Calculated properties

* GaAgBaGe2 (I-4m2, no. 119): AM05 average DOS within approximately ±0.2 eV of the Fermi level 0.304 states/eV per atom